| formula | space group | system | theory | remark | result |
|---|---|---|---|---|---|
| Si-O bond breaking by H2O in the water-solvated Si(OH)F2-OSiH3 cluster model of SiO2 | - | associative mechanism, in pure water, 2 extra water molecules treated explicitly | PBE0-D3(BJ)/SMD//B3LYP-D4 | this method missed its lab check | Gibbs energy barrier at 25 °C (largest rise from the reactants or any minimum reached first) 55.1 kJ/mol; log10 of the Eyring rate per bond in s⁻¹ (25 °C, in pure water) 3.1 |
| gallium zinc oxide (amorphous, 5 Ga per 1 Zn) | - | O atom (bonded to 2 Ga and 1 Zn; 3.05 Å from the defect) at interstitial H (charge -1; as a hydroxyl; nearest metals Ga at 2.3 Å, Zn at 2.4 Å, Ga at 2.6 Å, Ga at 3.1 Å and Zn at 3.2 Å) | LAK on r2SCAN geometries | such values missed their lab check; a learned potential made the glass; metals trap two of the electrons | quadrupole coupling C_Q of ¹⁷O 4.40 MHz |
| c-indium sesquioxide | - | N–vacancy complex (N_{O}–v_{In}), defect charge 0, spin quantum number 1, In lattice site coordinated to 6 O, ⟨d⟩ = 2.19 Å, point symmetry approx. C1 | PBEsol on HSE06 geometries | - | net spin on all the In atoms 0.11 electrons; net spin on all the N atoms 1.11 electrons; net spin on all the O atoms 0.78 electrons |
| amorphous In-Zn oxide (In:Zn = 1:5) | - | Zn atom (bonded to 4 O at 1.92 to 2.03 Å), defect-free, quenched sample 4 | LAK on r2SCAN geometries | such values missed their lab check; a learned potential made the glass | quadrupole coupling C_Q of ⁶⁷Zn 13.6 MHz |
| the aqueous cleavage of the Ge-Si bond of GeH2(SiH3)-SiH3 (a cluster model of SiGe) by OH⁻ | - | 4 further explicit waters, etchant at 1 mol/L, direct path with no adduct | ωB97M-V/C-PCM//B3LYP-D4 | this method missed its lab check; no saddle was found, so a constrained structure stands in for it | Gibbs energy of the first transition state relative to the separated reactants (Ge-O forms, Ge-Si breaks and H transfer, 25 °C) 117.7 kJ/mol |
| encounter complex for gas-phase conversion of GaH(C2H5)2 and BH3 into GaH2(C2H5) and BH2CH2CH3 by ligand exchange | - | spin multiplicity 1 | ωB97X-D3(BJ) | - | entropy at 298 K and 1 bar relative to the separated reactants -160.7 J/(mol K); Ga-B distance (additional bond between the two reactants) 2.22 Å; Ga-B Mayer bond order (additional bond between the two reactants) 0.35; H-B distance (additional bond between the two reactants) 1.28 Å; H-B Mayer bond order (additional bond between the two reactants) 0.54; total Hirshfeld charge on the first reactant's atoms 0.25 e |
| gas-phase ligand exchange Pt(MeCp)(CH3)3 + SiH(CH3)3 → PtH(MeCp)(CH3)2 + Si(CH3)4 | - | - | ωB97X-D3(BJ) | - | reaction entropy at 298 K and 1 bar -7.1 J/(mol K); zero-point contribution to the reaction enthalpy 0.6 kJ/mol |
| Ga2O3 with an amorphous structure | - | O atom (bonded to 2 Ga; 3.69 Å from the defect) at an O vacancy (charge 0; the missing O was bonded to 3 Ga; nearest metals Ga at 2.1 Å, Ga at 2.1 Å, Ga at 2.3 Å, Ga at 3.0 Å and Ga at 3.2 Å) | r2SCAN meta-GGA | not checked against measurements; a learned potential made the glass; with the core hole its sign may differ | initial-state O 1s binding-energy shift (relative to its element's mean in the defect-free film) -1.26 eV; initial-state O 1s binding-energy shift (relative to the same atom without the defect) -0.18 eV |
| the reaction H2* → 2 H* on Ru(0001) precovered with 3.1 Me-amd per nm² | - | 1.59 nm² cell, Me-amd: N,N'-dimethylacetamidinate | harmonic transition-state theory on rev-vdW-DF2 | this method missed its lab check on clean surfaces' barriers; an adsorbed state may be short-lived; no saddle was found on the path | log10 of the forward rate constant in s⁻¹ (200 °C) 12.9; log10 of the forward rate constant in s⁻¹ (300 °C) 13.1; log10 of the forward rate constant in s⁻¹ (400 °C) 13.1 |
| trigonal yttrium oxide fluoride | - | interstitial C atom | r2SCAN meta-GGA | the spin is unsure; a lower state may be missing | unpaired electrons (charge -4) 0.0 |
| magnesium- and zirconium-codoped wurtzite AlN, with 8.33% and 8.33% of cation sites occupied, respectively | - | (0001)-oriented film at +2% epitaxial strain, biaxial, one Al40Mg4Zr4N48 special quasirandom structure, uniform switching through the hexagonal layered (h-BN-type) phase | DFT (PBEsol) | the same calculation in r2SCAN+rVV10 missed its lab check; real films switch at far lower fields | intrinsic coercive field from the path's steepest slope (forward) 17.7 MV/cm; intrinsic coercive field from the path's steepest slope (backward) 17.5 MV/cm |
| bare Pt(111) slab | - | C atom (in CH3; bonded to 3 H, and to Pt of the surface; one of 3 alike) of the adsorbed product of the step AlMe2* → AlMe* + Me* (earlier: AlMe3 monomer dissociates at its bond to Me), at a coverage of 0.94/nm² | RPBE ΔSCF on r2SCAN+rVV10 geometries | not checked against measurements; one Me had left the Al atom beforehand, which the equation doesn't show; the program warned about the relaxation's electronic state; the product may have lower forms | core-level C 1s binding-energy shift (relative to C bonded to 3 H and Al in gaseous AlMe3, after adding the adsorbate-free surface's work function) -0.94 eV |
| rutile germanium oxide | P4_2/mnm | Os substituting for Ge, M_tot = 2 μ_B at q = 0, M_tot = 1 μ_B at q = -1 | r2SCAN meta-GGA | one charge would lose its carrier to a band; such values missed their lab check | relaxation energy (charge 0, from the geometry of charge -1) 0.68 eV; Huang Rhys factor (charge 0, from the geometry of charge -1) 8.5; effective phonon energy (charge 0, along the 0/-1 configuration coordinate) 72 meV; relaxation energy (charge -1, from the geometry of charge 0) 0.58 eV; Huang Rhys factor (charge -1, from the geometry of charge 0) 7.1; effective phonon energy (charge -1, along the 0/-1 configuration coordinate) 70 meV |
| ScAl | Pm-3m | free-standing 1.32 nm diameter [100] nanowire, 24 atoms per repeat, as Al12Sc12, 300 K, current along the wire | r2SCAN meta-GGA | not checked against measurements; magnetic here, unlike the bulk, perhaps spuriously | ballistic conductance (Fermi level shifted by -0.2 eV) 8.50 G₀; ballistic conductance (Fermi level shifted by -0.1 eV) 7.65 G₀; ballistic conductance (Fermi level shifted by +0.1 eV) 8.57 G₀; ballistic conductance (Fermi level shifted by +0.2 eV) 8.34 G₀ |
| gaseous SiH3(CF3) | - | name: (trifluoromethyl)silane | G0W0@ωB97X-D3(BJ)//ωB97X-D3(BJ) | - | binding energy of occupied level 1 (counted from the highest, with levels of like energy grouped) 12.6 eV; binding energy of occupied level 2 (counted from the highest, with levels of like energy grouped) 13.6 eV; binding energy of occupied level 3 (counted from the highest, with levels of like energy grouped) 15.2 eV; binding energy of occupied level 4 (counted from the highest, with levels of like energy grouped) 15.8 eV; binding energy of occupied level 5 (counted from the highest, with levels of like energy grouped) 16.8 eV; binding energy of occupied level 6 (counted from the highest, with levels of like energy grouped) 17.8 eV |
| θ-aluminium oxide | - | H–H complex (H_{i}–H_{i}), charge -1, spin 1/2, about C1 symmetry, nucleus: H with 1 O at 1.50 Å, part of the defect and with the most spin | DD-PBE0 on HSE06 geometries | this charge is never the stable one | isotropic ¹H hyperfine coupling a 863 MHz; axial ¹H hyperfine coupling b (A∥ = a + 2b) 9.56 MHz; net spin on the atom (in its Voronoi cell) 0.523 electrons |
| the reaction Co(CO)2(NO)* → Co(CO)(NO)* + CO* on Al/Co-terminated CoAl(110) | - | - | harmonic transition-state theory on rev-vdW-DF2 | this method missed its lab check on barriers; a ligand is bound by another atom than usual | log10 of the backward rate constant in s⁻¹ (300 °C, per site at unit coverages) 6.7 |
| uncovered TiN(100) surface | - | reaction MgCp2 → Mg(C5H5)* + C5H5* (dissociative adsorption), 1.16 nm² surface cell | rev-vdW-DF2//r2SCAN+rVV10 | r2SCAN+rVV10 missed its lab check on barriers; a higher saddle may lie on the way; a lower path may exist; a structure isn't fully relaxed; the saddle covers only a later part of the step; the saddle covers only part of the step; the saddle may be that of another motion | reverse barrier 0.41 eV |
| a single Co adatom at an A step (with a square microfacet) of Zn(0001) | - | - | transition-state theory on r2SCAN+rVV10 | this method missed its lab check on barriers; the adatom is metastable, as it's lower once it enters or rearranges the surface | rate per path of hopping along the step's foot (25 °C) 2.1e+09 s⁻¹; rate per path of hopping along the step's foot (100 °C) 9.7e+09 s⁻¹; rate per path of hopping along the step's foot (250 °C) 5.7e+10 s⁻¹; rate per path of hopping along the step's foot (400 °C) 1.5e+11 s⁻¹ |
| MoI4 adsorbed on Si-terminated Mo3Si(110) precovered with 3.7 N(CH3)2 per nm² | - | 1.35 nm² cell | optB88-vdW//rev-vdW-DF2 | the same calculation in rev-vdW-DF2 missed its lab check on clean surfaces; the layer rearranges into a higher form than its reference, and a lower one may exist; the search may have missed a lower arrangement of the layer | adsorption energy (negative if bound) -1.59 eV |
| diamond (carbon) | - | Al–N complex (Al_{C}–N_{C}), charge +1, spin 1/2, about Cs symmetry, nucleus: N with 3 C at 1.50 to 1.51 Å and 1 Al at 1.76 Å, part of the defect, 2.9 Å from the atom with the most spin | DD-PBE0 on HSE06 geometries | probably depends on the cell's size | isotropic ¹⁴N hyperfine coupling a -0.94 MHz; axial ¹⁴N hyperfine coupling b (A∥ = a + 2b) 0.29 MHz; quadrupole coupling eQVzz/h of ¹⁴N -5.35 MHz; net spin on the atom (in its Voronoi cell) 0.003 electrons |
| monoclinic hafnium dioxide | P2_1/c | N–Cu complex (N_{O}–Cu_{i}), q = +2, 3-fold coordinated O site, host O–Hf bond lengths 2.04–2.14 Å | r2SCAN meta-GGA | such values missed their lab check | initial-state O 1s binding-energy shift from the perfect crystal (mean over 2 atoms 2.1 Å from the defect's centre) 1.60 eV; initial-state O 1s binding-energy shift from the perfect crystal (one atom 2.7 Å from the defect's centre, the lower in value of 2 sorts there) 0.37 eV; initial-state O 1s binding-energy shift from the perfect crystal (one atom 2.7 Å from the defect's centre, the higher in value of 2 sorts there) 0.46 eV; initial-state O 1s binding-energy shift from the perfect crystal (one atom 2.8 Å from the defect's centre) 1.34 eV; initial-state O 1s binding-energy shift from the perfect crystal (one atom 2.9 Å from the defect's centre) 0.44 eV; initial-state O 1s binding-energy shift from the perfect crystal (mean over 2 atoms 3.0 Å from the defect's centre) 0.36 eV |
| galena (lead sulphide) | Fm-3m | Li substituting for Pb, at the chemical-potential limit giving the lowest formation energy, Δμ(Li) = -2.27 eV, Δμ(Pb) = -1.34 eV (elemental references) | r2SCAN+rVV10 with HSE06 band edges + a hydrogenic model with r2SCAN's band mass | not checked against measurements | formation energy with Fermi level at valence band top (charge 0) 0.31 eV |
| reaction Cu(acac)2* → Cu(CH3C(O)CHC(CH2)O)(acac)* + H* on Al-terminated θ-CuAl2(001) precovered with 1.6 CH3CH(CH2)CH3 per nm² | - | 1.83 nm² cell, acac: acetylacetonate | r2SCAN+rVV10//rev-vdW-DF2 | the same calculation in rev-vdW-DF2 missed its lab check on clean surfaces' barriers; the surface itself rearranges; a bond is so stretched that an adsorbate may be little more than its pieces; the layer rearranges into a lower form than its reference; an adsorbed state may be short-lived; it may split as it lands; counts from the reactant's rearranged layer | activation barrier from the adsorbed reactant 1.12 eV |